We ran r2SCAN on BaSr2Ge4 (barium strontium germanide) (space group Immm, No. 71) and found that its Ba 5d contribution to N(E_F) in states per eV per Ba atom is 0.24, its Sr 4d contribution to N(E_F) in states per eV per Sr atom is 0.46, its Ge 4s contribution to N(E_F) in states per eV per Ge atom is 0.055 and its Ge 4p contribution to N(E_F) in states per eV per Ge atom is 0.34.

When Y3Mg2Pd4 (space group C2/m) is calculated with r2SCAN, the Y 4d contribution to N(E_F) in states per eV per Y atom is 0.76 and the Pd 4d contribution to N(E_F) in states per eV per Pd atom is 0.11.

When the Sc-Pd compound ScPd (space group Cmcm, No. 63) is calculated with r2SCAN, the 3d-projected electron count per Sc site in the occupied bands is 1.7, the normalized first moment of the occupied Sc 3d projected density of states about E_F is -2.16 eV, the 4d-projected electron count per Pd site in the occupied bands is 9.3 and the normalized first moment of the occupied Pd 4d projected density of states about E_F is -3.61 eV.

We ran r2SCAN on the Sc-Ag-Zn compound Sc3AgZn8 (space group P3m1, No. 156) and found that its shear elastic modulus is 50.4 GPa, its Young's modulus of elasticity is 128 GPa, its transverse contraction ratio is 0.27, its crystallographic density D_x is 6.59 g/cm3, its inverse volume compressibility is 93.9 GPa and its universal anisotropic index is 0.18.

We ran r2SCAN on NiPd4Cu5 (space group P4/mmm) and found that its ΔE_f is -0.07 eV/atom.

We ran r2SCAN+rVV10 on Rb2Mg2BiSb (space group P4mm) and found that its valence-band hole effective mass within the ab plane is 0.39 mₑ and its m_h* along c is 6.7 mₑ.

When TaNb2Mo (space group I4/mmm) is calculated with r2SCAN, the d_NN(Nb–Mo) is 2.78 Å, the d_NN(Ta–Mo) is 2.79 Å and the d_NN(Ta–Nb) is 2.86 Å.

We ran r2SCAN+rVV10 on Cs2K2OBr2 (space group I4/mmm, No. 139) and found that its theoretical smallest direct band-gap energy E_g,dir is 1.63 eV.

We ran r2SCAN on CdPtSn2O6 (cadmium platinum tin oxide) (space group Cmmm, No. 65) and found that its mean atomic volume is 12.6 A^3/atom.

We ran r2SCAN on the Ta-V-Pt compound Ta5VPt2 (space group P-4m2, No. 115) and found that its d(log moment)/d(log volume) is 2.44 and its inverse volume compressibility is 233 GPa.

When AgPd2O4 (silver palladium oxide) (space group C2/m, No. 12) is calculated with r2SCAN, the mean atomic volume is 13.6 A^3/atom.

We ran r2SCAN on the Ca-Mg-Ag compound Ca12MgAg6 (space group Im-3, No. 204) and found that its real part ε_1 of the complex permittivity for 633 nm light is -9.7 and its ε_2 at 633 nm is 7.0.

When Sr2Ir (space group Fm-3m) is calculated with r2SCAN, the real part ε_1 of the complex permittivity for 633 nm light is -2.8 and the ε_2 at 633 nm is 9.9.

We ran r2SCAN+rVV10 on La6Sb3P2Se (space group C2/m, No. 12) and found that its bulk elastic modulus is 67 GPa.

We ran r2SCAN on NiTi3S6 (space group R-3) and found that its N(E_F) is 0.43 per eV per atom.

When AgPb2Br5 (silver lead bromide) (space group C2/c, No. 15) is calculated with r2SCAN+rVV10, the m_h* along c is 0.63 mₑ and the hole eff. mass (b direction) is 0.74 mₑ.